First-principles data

CuAgAl2O4 in No. 10 by HSE -> energy of mixing from CuAlO2 and AgAlO2 in the R-3m structure 15.20 meV/atom